Computed values

Ca2MnNi3As4 in C222, Bi substituting for As (site 1 of 3), 1 in 12 by r2SCAN (remark: doubtful: it includes the strain energy of another functional's geometry) → substitution energy 1.72 eV
LaSc₅Zn₄ (110) surface in #123, 9.4 Å thin film by MACE-MPA-0 (machine-learned potential) → surface energy 1.12 J/m²
W₂CrTeO₁₂ in #1, neutral W vacancy defect (Vac_W) (5-fold site), 32-atom supercell, elemental reference states by HSE06 → formation energy 17.33 eV
BaMgCu₂ (112̄0) surface in #166, 4.5 Å thin film by r2SCAN+SOC (remark: doubtful) → work function 2.94 eV
Al₂PAs in #5, neutral As on the Al site (As_Al) (next to 1 As and 3 P), 36-atom supercell, elemental reference states by r2SCAN → formation energy 2.97 eV
YAuO in P4/nmm by PBEsol → formation energy -2.28 eV per atom
Ga4P3As in R3m, neutral Ga vacancy (site 5 of 8), 48-atom cell by PBEsol → calculated gap between filled and empty levels 0.000 eV
epsilon-dititanium nitride (101) surface in #136, 5.1 Å thin film by N12 → density of states within about 0.2 eV of the Fermi level 1.107 states/eV per atom